First-principles data

With optB86b-vdW, we obtain for Mg3Cd (space group P63/mmc) a longitudinal wave velocity vl of 4.40 km/s, a transverse speed of sound of 2.40 km/s and a Debye temperature θD of 287 K. In experiments on it, the Debye temperature is 290 K (measured at about half the Debye temperature).
Calculations on rock-salt rubidium fluoride (space group Fm-3m) with rev-vdW-DF2 yield a longitudinal wave velocity vl of 3.55 km/s, a transverse speed of sound of 1.96 km/s and a Debye temperature θD of 225 K. In the lab, it shows a longitudinal speed of sound of 3.416 km/s (rock salt, 295 K, Hill average of single-crystal constants, ultrasonic pulse), a transverse speed of sound of 1.82 km/s (rock salt, polycrystal) and a Debye temperature of 216 K (NaCl structure, 298 K, from Debye-Waller factors, X-ray/neutron diffraction or Mossbauer).